Task: estimate the r2SCAN meta-GGA result for Ti₃Os₅Ge₂ [I4/m].
Answer: density 14.50 g/cm³, energy above competing phases -4 meV/atom and cohesive energy 6.76 eV/atom

Q: What does r2SCAN meta-GGA give for BiRuO₄ [P2₁/c]?
A: The density is 8.21 g/cm³, the energy above competing phases is -19 meV/atom and the cohesive energy is 4.52 eV/atom.

Q: What does r²SCAN+U give for Lu₆CoV₅O₂₄ [I4̄]?
A: The density is 7.12 g/cm³ and the energy above competing phases is 64 meV/atom.

Task: estimate the r2SCAN meta-GGA result for Pm₂₉CdN₂₉S [P4/m].
Answer: density 7.87 g/cm³

Q: What does r²SCAN+rVV10 give for In₂ONF [Ibca]?
A: The density is 6.74 g/cm³, the energy above competing phases is 63 meV/atom and the cohesive energy is 4.18 eV/atom.

Q: What does r2SCAN meta-GGA give for In₂Ti₈N₉ [R3̄m]?
A: The density is 5.84 g/cm³, the energy above competing phases is 45 meV/atom, the cohesive energy is 6.12 eV/atom and the states at Fermi level is 0.34 per eV per atom.

Task: estimate the r2SCAN meta-GGA result for Lu₃Zr₃Ni₂ [Amm2].
Answer: density 8.73 g/cm³, cohesive energy 5.10 eV/atom and states at Fermi level 0.78 per eV per atom

Task: estimate the r²SCAN+rVV10 result for KSr2Ni5Ge5 [P4/mmm].
Answer: density 5.62 g/cm³, energy above competing phases 34 meV/atom, cohesive energy 4.26 eV/atom and states at Fermi level 0.59 per eV per atom

Q: What does r2SCAN meta-GGA give for Ti₂TaCN₂ [I4/mmm]?
A: The density is 8.68 g/cm³, the energy above competing phases is 41 meV/atom, the cohesive energy is 7.24 eV/atom and the states at Fermi level is 0.34 per eV per atom.

Task: estimate the r2SCAN meta-GGA result for Y₂Ge₅ [Immm].
Answer: density 6.10 g/cm³, energy above competing phases 41 meV/atom, cohesive energy 4.50 eV/atom and states at Fermi level 0.34 per eV per atom

Q: What does r2SCAN meta-GGA give for HfZr₂WC₄ [R3̄m]?
A: The density is 10.15 g/cm³, the energy above competing phases is 63 meV/atom, the cohesive energy is 7.78 eV/atom and the states at Fermi level is 0.24 per eV per atom.

Task: estimate the r²SCAN+rVV10 result for SrLaMgFeO6 [Cm].
Answer: density 5.91 g/cm³, energy above competing phases -46 meV/atom and cohesive energy 5.79 eV/atom

Q: What does r2SCAN meta-GGA give for Cu₃Cd₂Ga [R3̄m]?
A: The density is 9.06 g/cm³, the energy above competing phases is -13 meV/atom, the cohesive energy is 2.86 eV/atom and the states at Fermi level is 0.23 per eV per atom.

Q: What does r²SCAN+rVV10 give for BaScSi3 [P6/mmm]?
A: The density is 3.75 g/cm³, the energy above competing phases is 213 meV/atom, the cohesive energy is 4.60 eV/atom and the states at Fermi level is 0.56 per eV per atom.

When Sb2O3 (Fd-3m) is measured, the density is 5.5 g/cm³ (senarmontite, single crystal). When Sb2O3 (phase not stated) is measured, the cohesive energy is 4.14 eV per atom (heats of formation).
Q: What does r²SCAN+rVV10 give for Sb₂O₃ [Fd3̄m]?
A: The density is 5.67 g/cm³, the energy above competing phases is -34 meV/atom and the cohesive energy is 4.24 eV/atom.

Q: What does r²SCAN+rVV10 give for Ag₂GeTeO₆ [R3]?
A: The density is 6.70 g/cm³, the energy above competing phases is 1 meV/atom and the cohesive energy is 4.08 eV/atom.

Task: estimate the r2SCAN meta-GGA result for Hf₂Cu₂Ga₃ [Cmcm].
Answer: density 10.34 g/cm³, energy above competing phases 22 meV/atom, cohesive energy 4.58 eV/atom and states at Fermi level 0.22 per eV per atom

Task: estimate the r2SCAN meta-GGA result for Tl2Ir2O7 [P3121].
Answer: density 11.20 g/cm³, energy above competing phases 23 meV/atom, cohesive energy 4.38 eV/atom and states at Fermi level 0.34 per eV per atom

Q: What does r2SCAN meta-GGA give for Ba₃Ge₂Si₂Se [Pnma]?
A: The density is 4.46 g/cm³, the energy above competing phases is 15 meV/atom and the cohesive energy is 4.20 eV/atom.

Experiment gives RhAsSe (pyrite-type derivative) a density of 8.16 g/cm³ (298 K, X-ray density).
Task: estimate the r²SCAN+rVV10 result for RhAsSe [P2₁3].
Answer: density 8.10 g/cm³, energy above competing phases 10 meV/atom and cohesive energy 4.54 eV/atom

Task: estimate the r2SCAN meta-GGA result for Cs₂CaGeCl₆ [Fm3̄m].
Answer: density 3.19 g/cm³, energy above competing phases 36 meV/atom and cohesive energy 3.56 eV/atom

Task: estimate the r2SCAN meta-GGA result for HfZrO4 [P21/c].
Answer: density 7.27 g/cm³, energy above competing phases 52 meV/atom and cohesive energy 7.62 eV/atom

Task: estimate the r2SCAN meta-GGA result for Ti2Au2C [P-3m1].
Answer: density 11.32 g/cm³, cohesive energy 5.39 eV/atom and states at Fermi level 0.44 per eV per atom

Task: estimate the r2SCAN meta-GGA result for Mg₂Ni₃Ga [R3̄m].
Answer: density 6.02 g/cm³, energy above competing phases -37 meV/atom, cohesive energy 3.70 eV/atom and states at Fermi level 0.38 per eV per atom

Q: What does r2SCAN meta-GGA give for CsLiMg₂O₃ [Ama2]?
A: The density is 3.87 g/cm³, the energy above competing phases is 74 meV/atom and the cohesive energy is 4.32 eV/atom.

Task: estimate the r2SCAN meta-GGA result for ordered ZnTe₀.₅S₀.₅ [I4̄2d].
Answer: density 5.09 g/cm³, energy above competing phases 39 meV/atom and cohesive energy 2.78 eV/atom

Task: estimate the r2SCAN meta-GGA result for WNiPt [Imm2].
Answer: density 17.63 g/cm³, energy above competing phases 8 meV/atom, cohesive energy 6.31 eV/atom and states at Fermi level 0.54 per eV per atom

Task: estimate the r²SCAN+rVV10 result for TiSe₃ [P2₁/m].
Answer: density 5.44 g/cm³, energy above competing phases 11 meV/atom and cohesive energy 4.22 eV/atom

Task: estimate the r2SCAN meta-GGA result for ZrCoGa₂Al₃ [Cmmm].
Answer: density 5.56 g/cm³, energy above competing phases 28 meV/atom, cohesive energy 4.32 eV/atom and states at Fermi level 0.28 per eV per atom

Task: estimate the r²SCAN+rVV10 result for NiTe₃ [C2/m].
Answer: density 7.39 g/cm³, energy above competing phases 53 meV/atom, cohesive energy 3.24 eV/atom and states at Fermi level 0.49 per eV per atom

Task: estimate the r2SCAN meta-GGA result for RuRh₄Pd₂Hg₃Ga₆ [Pmmm].
Answer: density 11.70 g/cm³, energy above competing phases 32 meV/atom, cohesive energy 3.94 eV/atom and states at Fermi level 0.31 per eV per atom

Task: estimate the r²SCAN+rVV10 result for Ca2GeS3 [P-3m1].
Answer: density 3.14 g/cm³, energy above competing phases 101 meV/atom and cohesive energy 4.62 eV/atom